Calculated properties

Within PBEsol, tetragonal barium yttrium tantalate (space group P4/mmm, #123) (ε_[110] = -1%, uniaxial) (remark: doubtful) is found to have a directionally averaged hole effective mass (harmonic mean) of 0.702 mₑ. hexagonal WNbO4 (space group P-6m2, #187) (-3% (0001) biaxial strain) was studied in PBE+D3(BJ), where its strain component in the direction normal to (0001) equals 1.254 %. Within MACE-MPA-0+D3(BJ) (machine-learned potential), Ga2TeSe (space group P-6m2) (at 8 GPa) (remark: without LO-TO splitting) is found to have a maximum zone-center phonon frequency (no LO-TO splitting) of 321 cm-1. Within PET-OMat-S (machine-learned potential), Al4P2AsN (space group Pmm2) (at 1.5 GPa) is found to have an atomic volume of 18.0 Å3/atom. monoclinic NaLi2Sc3N3Cl3 (space group Cm, #8) (+2.4% (010) biaxial strain) was studied in PBEsol, where its longest center-to-vertex distance in the Li coordination polyhedron equals 2.313 Å and its strain component in the direction normal to (010) equals -0.906 %. Within SCAN, tetragonal KLaNb2O6 (space group P4/mmm, #123) is found to have a computed VBM–CBM gap of 0.00 eV. RuCo (space group Pm) (+1.5% biaxial strain in the (001) plane) was studied in LDA, where its near-Fermi-level density of states (DOS, window half-width ≈ 0.2 eV) equals 1.436 states/eV per atom, its near-EF spin polarization equals -5.59 % and its largest local magnetic moment (spin contribution) equals 1.249 μB. rhombohedral GeSi7 (space group R3, #146) was studied in PBE, where its near-Fermi-level density of states (DOS, window half-width ≈ 0.2 eV) equals 0.096 states/eV per atom. Within PBE+D3(BJ), rocksalt barium selenide (+0.75% (001) biaxial strain) is found to have a computed minimum direct energy gap of 2.111 eV. In experiments on unstrained BaSe (NaCl type, Fm-3m), the smallest direct gap is 3.66 eV (single crystal, 2 K, direct gap at X point). Pd3IrPt2Ge3 (space group Pm) (+3% biaxial strain in the (010) plane) was studied in r2SCAN, where its longest center-to-vertex distance in the Pd coordination polyhedron equals 3.235 Å and its strain component in the direction normal to (010) equals -4.952 %. Within r2SCAN, tetragonal Pb2CuTeO6 (space group I4/m, #87) is found to have a magnetic moment of 0.10 Bohr magnetons per atom. rocksalt lead telluride (space group Fm-3m, #225) (ε_[111] = +0.75%, uniaxial) was studied in PBE, where its strain energy equals 0.231 meV per atom and its axial stress under uniaxial loading (tensile positive) equals 0.285 GPa. tetragonal SrPbHfTiO6 (space group I-4, #82) was studied in PBE (remark: doubtful), where its average electron effective mass equals 0.85 mₑ. Within PBE, trigonal Cd2SeTe (space group P3m1, #156) (+1.6% (0001) biaxial strain) is found to have a strain energy of 3.139 meV per atom and a half-trace of the in-plane stress tensor (compression negative) of 1.064 GPa. Within PBE+D3(BJ), a nanosheet of AlBP2 is found to have a CBM depth below vacuum of 3.64 eV. Within r2SCAN, trigonal NbSiC2 (space group P3m1, #156) is found to have a near-Fermi-level density of states (DOS, window half-width ≈ 0.4 eV) of 0.277 states/eV per atom. wurtzite aluminum nitride (space group P63mc, #186) ((11-20) in-plane biaxial strain of -4.5%, no out-of-plane cell relaxation) was studied in PBE, where its strain energy equals 66.68 meV per atom and its half-trace of the in-plane stress tensor (compression negative) equals -23.86 GPa. Within PBEsol+D3(BJ), orthorhombic Ga2AlAs3 (space group Imm2, #44) (-2% (001) biaxial strain) (remark: doubtful) is found to have an average electron effective mass of 0.07 mₑ. orthorhombic Mo2NbN3 (space group Immm, #71) was studied in PBE, where its crystallographic density Dx equals 8.711 g/cm3, its mean nearest-neighbor separation equals 2.159 Å, its unit cell dimension a equals 3.281 Å, its cell parameter along the b axis equals 4.340 Å, its lattice parameter c equals 8.750 Å and its average of the 6 shortest interatomic distances from the Mo site equals 2.176 Å. Within LDA, orthorhombic Y3In5N8 (space group Cmm2, #35) (remark: doubtful) is found to have a directionally averaged hole effective mass (harmonic mean) of 0.519 mₑ. D019 yttrium trialuminide (-3.6% (0001) biaxial strain) was studied in LDA (remark: without LO-TO splitting), where its maximum zone-center phonon frequency (no LO-TO splitting) equals 321 cm-1. rhombohedral Li5F3Cl2 (space group R-3m, #166) (1.5 GPa) was studied in r2SCAN, where its atomic volume equals 11.0 Å3/atom. Ge5Si3 (space group Cm) was studied in GFN1-xTB (tight binding), where its computed minimum direct energy gap equals 0.633 eV. Within r2SCAN, HfTa5N6 (space group P-6m2) is found to have an atomic volume of 10.8 Å3/atom. A nanosheet of PtZrSSe3 (+1.5% equibiaxial in-plane strain) was studied in GLLB-SC, where its computed VBM–CBM gap equals 1.27 eV. Within r2SCAN, orthorhombic zinc silicon nitride (space group Pna21, #33) (ε_[100] = +1%, uniaxial) is found to have an average electron effective mass of 0.34 mₑ. Within HSE06@PBE, orthorhombic SnSi2O6 (space group C222, #21) (2.5 GPa) is found to have a computed minimum direct energy gap of 5.280 eV. Within PET-OMat-S (machine-learned potential), cubic PtIrGe (space group F-43m, #216) is found to have a frequency of the lowest Γ-point optical mode (negative values denote imaginary frequencies) of 153.9 cm-1. Within r2SCAN, hexagonal NbMoN2 (space group P-6m2, #187) (+6.75% shear deformation between [0001] and [1-100]) is found to have a mean nearest-neighbor separation of 2.141 Å, a shortest center-to-vertex distance in the Nb coordination polyhedron of 2.153 Å and a longest center-to-vertex distance in the Nb coordination polyhedron of 2.306 Å. cubic NbIr3 (space group Pm-3m, #221) (7.5 GPa) was studied in RPBE, where its near-Fermi-level density of states (DOS, window half-width ≈ 0.2 eV) equals 0.389 states/eV per atom and its Fermi velocity averaged over the Fermi surface equals 6.185 10⁵ m/s. trigonal Ca2AsCl (space group P3m1, #156) (+3% (0001) biaxial strain) was studied in PBEsol, where its computed minimum direct energy gap equals 1.839 eV. MoTaS2Se2 (space group P3m1) (on the lattice of MoReS2Se2) was studied in WC, where its near-Fermi-level density of states (DOS, window half-width ≈ 0.2 eV) equals 0.449 states/eV per atom.